Calculated properties

Calculations on a neutral Ca-on-Ir antisite in BCa3Ir2 (C2/c) (24-atom cell) with r2SCAN+SOC yield an electronic density of states near the Fermi level (within about 0.4 eV) of 0.468 states/eV per atom.
With r²SCAN, we obtain for substitutional P on the N site (site 2 of 3) in CMo2N3Nb2 (P2/m) (1 in 12) an electronic density of states near the Fermi level (within about 0.4 eV) of 0.295 states/eV per atom.
With HSE06, we obtain for CaGa2Pt2Sc (P-3m1) an electronic density of states near the Fermi level (within about 0.4 eV) of 0.462 states/eV per atom.
Calculations on Pd3Sc2Zr (P4/mmm) with r²SCAN yield an electronic density of states near the Fermi level (within about 0.4 eV) of 0.815 states/eV per atom.
With PBEsol, we obtain for substitutional Fe on the vanadium site in mcbirneyite (Cu3O8V2) (1 in 4) (remark: doubtful: the cell isn't fully relaxed) an electronic density of states near the Fermi level (within about 0.4 eV) of 0.403 states/eV per atom, a spin polarisation near the Fermi level of 5.67 %, a net spin magnetisation per cell of 0.955 Bohr magnetons and a maximum spin magnetic moment on a single atom of 0.830 Bohr magnetons.
Calculations on a neutral Ti-on-Co antisite in Co2Ti13 (P-1) (30-atom cell) with BEEF-vdW yield an electronic density of states near the Fermi level (within about 0.4 eV) of 1.289 states/eV per atom.
With PBEsol, we obtain for a neutral Rh-on-Pt antisite in PtRh3Sr2 (R-3m) (24-atom cell) an electronic density of states near the Fermi level (within about 0.4 eV) of 1.024 states/eV per atom.
Calculations on substitutional S on the Te site (site 1 of 4) in HfTa2Te8Zr (P-3m1) (1 in 24) with r2SCAN+D3(BJ) yield an electronic density of states near the Fermi level (within about 0.4 eV) of 0.447 states/eV per atom.
With r2SCAN+rVV10, we obtain for a neutral Zr vacancy (next to 12 Cr and 4 Zr) in Zr3Cr8Al (P3m1) (36-atom cell) an electronic density of states near the Fermi level (within about 0.4 eV) of 1.036 states/eV per atom.
With r²SCAN, we obtain for CaSn2Sb (P4/mmm) an electronic density of states near the Fermi level (within about 0.4 eV) of 0.468 states/eV per atom.
Calculations on substitutional Ge on the C site (next to 4 Ta and 2 W) in C6Ta2TiW3 (P4mm) (1 in 24) with PBEsol yield an electronic density of states near the Fermi level (within about 0.4 eV) of 0.379 states/eV per atom.
Calculations on a neutral B-on-Al antisite in AlBNb4 (P4/mcc) (24-atom cell) with LDA yield an electronic density of states near the Fermi level (within about 0.4 eV) of 0.596 states/eV per atom.
With rVV10, we obtain for a neutral Ge monovacancy (8-fold site) in Ge3Mg4Sr (P4/mmm) (32-atom cell) an electronic density of states near the Fermi level (within about 0.4 eV) of 0.276 states/eV per atom.
With LDA, we obtain for Mo substituting for Bi (site 1 of 2) in La8SnBi4Te3 (R-3m) (1 in 8) an electronic density of states near the Fermi level (within about 0.4 eV) of 0.450 states/eV per atom.
Calculations on Ga2Ni5Sb (I4/mmm) with r²SCAN yield an electronic density of states near the Fermi level (within about 0.4 eV) of 0.507 states/eV per atom.
Calculations on PtS6SnV (Cm) with rVV10 yield an electronic density of states near the Fermi level (within about 0.4 eV) of 0.425 states/eV per atom, a spin polarisation near the Fermi level of 70.02 % and a maximum spin magnetic moment on a single atom of 1.103 Bohr magnetons.
Calculations on a neutral H interstitial in Cu4Al3 (R-3) (28-atom cell) with r2SCAN+D3(BJ)-ATM yield an electronic density of states near the Fermi level (within about 0.4 eV) of 0.195 states/eV per atom.
With PBEsol, we obtain for substitutional Ta on the Nb site (next to 4 Ge, 4 Nb, 4 Ni and 1 Si) in GeNb2Ni2Si (P4mm) (1 in 8) an electronic density of states near the Fermi level (within about 0.4 eV) of 0.695 states/eV per atom.
Calculations on Al3Ca2GaNi4 (C222) with PBEsol yield an electronic density of states near the Fermi level (within about 0.4 eV) of 0.570 states/eV per atom and an enthalpy of mixing ΔH_mix from the I4/mmm end members CaNi2Ga2 and CaNi2Al2 of 0.028 meV per atom.
With vdW-DF3-opt2, we obtain for substitutional Br on the O site (4-fold site) in O5Ti4 (I4/m) (1 in 20) an electronic density of states near the Fermi level (within about 0.4 eV) of 0.431 states/eV per atom.
With mBEEF, we obtain for Rh4Si3Sr (P4/mmm) an electronic density of states near the Fermi level (within about 0.4 eV) of 0.357 states/eV per atom.
With GFN1-xTB (tight binding), we obtain for GeSi3C3Sn (P3m1) an electronic density of states near the Fermi level (within about 0.4 eV) of 0.060 states/eV per atom.
Calculations on CaCo2PSi (I4mm) with LDA yield an electronic density of states near the Fermi level (within about 0.4 eV) of 0.644 states/eV per atom.
Calculations on AsHfTi (I4/mmm) with r2SCAN+SOC yield an electronic density of states near the Fermi level (within about 0.4 eV) of 0.512 states/eV per atom.
Calculations on a neutral N interstitial in CuGaPd6 (P4/mmm) (32-atom cell) with HISS (remark: doubtful: the cells may differ in a second way, such as a distortion that only some of them made, so their differences needn't come from the stated change) yield an electronic density of states near the Fermi level (within about 0.4 eV) of 0.488 states/eV per atom.
Calculations on a neutral Ta monovacancy in AlCuGaTa (Pmmm) (32-atom cell) with HISS yield an electronic density of states near the Fermi level (within about 0.4 eV) of 0.193 states/eV per atom.
Calculations on CSZr4 (P2/m) with rev-vdW-DF2 yield an electronic density of states near the Fermi level (within about 0.4 eV) of 0.711 states/eV per atom.
Calculations on monoclinic C5Nb6 (C2/m) with HSE12s yield an electronic density of states near the Fermi level (within about 0.4 eV) of 0.291 states/eV per atom.
With HSEsol, we obtain for substitutional Ni on the Zn site in RuTi2Zn (P4/mmm) (1 in 8) an electronic density of states near the Fermi level (within about 0.4 eV) of 0.378 states/eV per atom.
Calculations on Fe2S2SeTe (Pm) with PBEsol yield an electronic density of states near the Fermi level (within about 0.4 eV) of 0.443 states/eV per atom and an enthalpy of mixing ΔH_mix from the P2/m end members FeSeS and FeTeS of 9.191 meV per atom.
Calculations on substitutional Lu on the Ru site (site 1 of 2) in nine-layer rhombohedral BaO3Ru (1 in 6) with r²SCAN yield an electronic density of states near the Fermi level (within about 0.4 eV) of 0.589 states/eV per atom.
Calculations on CoGaSc2 (P4/mmm) with r2SCAN+rVV10 yield an electronic density of states near the Fermi level (within about 0.4 eV) of 0.442 states/eV per atom, a spin polarisation near the Fermi level of 22.39 % and a maximum spin magnetic moment on a single atom of 1.482 Bohr magnetons.